cubic AlSb(110) surface, 19.8 Å slab by DFT-HSE06 -> electron affinity (EA) 3.9 eV; vs experiment: electron affinity = 3.6 eV (single crystal, (110) face, 300 K)
quartz (SiO₂) (space group P3₂21, trigonal), (10-10) surface plane, 11.4 Å slab by PBE+D3(BJ) (remark: doubtful: the cell's symmetry or starting geometry may have kept it from a lower structure) -> electron affinity (EA) 4.8 eV; vs experiment: SiO2 (phase not stated): electron affinity = 0.9 eV